ZnTe (R3̄m, #166) | HSE06+D3 | computed minimum direct energy gap 1.613 eV | hole effective mass (harmonic mean over directions) 0.334 mₑ [measured: ZnTe (F-43m): band gap = 2.26 eV (bulk), hole mass = 0.65 m_e (298 K)]
KLiZnTe₂ (100) (C2/m, #12), 12.0 Å film | optB86b-vdW | computed minimum direct energy gap 1.435 eV
RbCaF3 (P4/mbm), (101) surface, 14.5 Å film | HISS | computed minimum direct energy gap 8.374 eV [measured: bulk RbCaF3 (Pm-3m): band gap = 10.9 eV]
RbNbCl₆ (112̄0) (R3̄m, #166), 9.6 Å film | hybrid DFT (HSE06) | computed minimum direct energy gap 3.451 eV
ordered Cd₀.₂Hg₀.₈Se₀.₈Te₀.₂ (100) (I4̄m2, #119), 6.6 Å film | hybrid DFT (HSE06) | computed minimum direct energy gap 1.196 eV
MgH₂OCl₂ (100) (Pnma, #62), 4.4 Å film | hybrid DFT (HSE06) | computed minimum direct energy gap 6.275 eV
RuAsSe (P2₁/c, #14) | hybrid DFT (HSE06) | computed minimum direct energy gap 1.589 eV
Pb₃Sn₂S₄Se (100) (I4mm, #107), 4.2 Å film | hybrid DFT (HSE06) | computed minimum direct energy gap 2.230 eV
ordered ZnS₀.₈Te₀.₂ (100) (I4̄, #82), 4.3 Å film | HISS | computed minimum direct energy gap 3.319 eV
ordered Mg₀.₄Cd₀.₆S₀.₂Te₀.₈ (112̄0) (R3m, #160), 4.5 Å film | HISS | computed minimum direct energy gap 3.478 eV
ordered AlP₀.₆As₀.₄ (Cm, #8) | HISS | computed minimum direct energy gap 2.776 eV | hole effective mass (harmonic mean over directions) 0.321 mₑ
Cs₂SnCl₂I₂ (100) (I4/mmm, #139), 13.8 Å film | hybrid DFT (HSE06) | computed minimum direct energy gap 2.526 eV [measured: bulk Cs2SnCl2I2 (I4/mmm): optical gap = 2.62 eV (powder, diffuse reflectance)]
Rb₂PdCl₃I (110) (Amm2, #38), 10.3 Å film | hybrid DFT (HSE06) | computed minimum direct energy gap 2.534 eV
InGa₂P₂Sb (010) (Cm, #8), 6.2 Å film | hybrid DFT (HSE06) | computed minimum direct energy gap 1.270 eV
ordered Ga₀.₂Al₀.₈N (100) (I4̄, #82), 3.5 Å film | hybrid DFT (HSE06) | computed minimum direct energy gap 1.820 eV
PbCdSe2 (P63mc), (10-10) surface, 3.7 Å film | DFT (PBEsol) | computed minimum direct energy gap 1.441 eV
RbNbS3 (Cmc21), (010) surface, 6.1 Å film | hybrid DFT (HSE06) | computed minimum direct energy gap 0.896 eV
HfPt4S4Se6 (Cm), sheet, 2 layers | HISS+SOC | computed minimum direct energy gap 1.612 eV
Ga₃Al₃Sb₂PAs₃ (Cm, #8) | HLE16 | computed minimum direct energy gap 1.234 eV
Ge₂Si (100) (P2/m, #10), 10.3 Å film, hydrogen-capped | hybrid DFT (HSE06) | computed minimum direct energy gap 1.930 eV | γ (relative to bulk and molecular H₂) 0.363 J/m^2
RbIF, (101) thin film, about 8 Å thick (on the ordered crystal's own axes) | HISS | computed minimum direct energy gap 3.107 eV
PbSnSSe (Pm), sheet, 2 layers | hybrid DFT (HSE06) | computed minimum direct energy gap 0.684 eV
InSb₅Se₄Te₅ (Cm, #8), 2D slab, 1 layer | rVV10 | computed minimum direct energy gap 0.708 eV
Ag₂HfCl₆ (P3̄1m, #162), 2D slab, 3 layers | HISS+SOC | computed minimum direct energy gap 4.888 eV
BiAlO₃ (001) (Pcca, #54), 4.9 Å film | HISS+SOC | computed minimum direct energy gap 3.631 eV
ordered BeSe₀.₅Te₀.₅ (110) (I4̄2d, #122), 5.7 Å film | hybrid DFT (HSE06) | computed minimum direct energy gap 2.264 eV
GaAl₂As₃ (010) (Cmc2₁, #36), 10.4 Å film | DFT (LDA) | computed minimum direct energy gap 1.351 eV
Hf₂Sn₂PtSe₁₀ (Cm, #8), 2D slab, 1 layer | HISS+SOC | computed minimum direct energy gap 1.953 eV
cubic CaF₂ (311), 9.8 Å film | hybrid DFT (HSE06) | computed minimum direct energy gap 7.736 eV [measured: bulk CaF2 (fluorite, Fm-3m): smallest direct gap = 11.7 eV (single crystal, Γ15-Γ1 interband transition, above exciton peak, reflection spectra)]
Na3LaCl6 (R-3), (11-20) surface, 10.5 Å film | hybrid DFT (HSE06) | computed minimum direct energy gap 5.721 eV
BaMgAsF, (100) film, about 11 Å thick (on the ordered crystal's own axes) | hybrid DFT (HSE06) | computed minimum direct energy gap 1.992 eV
KTlCl₄ (001) (I4₁/a, #88), 11.3 Å film | DFT (r2SCAN) | computed minimum direct energy gap 2.972 eV